aluminium nitride (AlN), Zr–vacancy complex (Zr_Al–V_Al), charge +1, spin 3/2, about Cs symmetry, nucleus: N with 3 Al at 1.89 to 1.94 Å and 1 Zr at 2.93 Å, 3.55 Å from the atom with the most spin; r2SCAN on HSE06 geometries (remark: the ground state is unsure; in a test radical the isotropic part was over 25% off the all-electron value); isotropic part of the nitrogen-14 hyperfine tensor 16.7 MHz; ¹⁴N anisotropic hyperfine constant b (A∥ = a + 2b) 11.8 MHz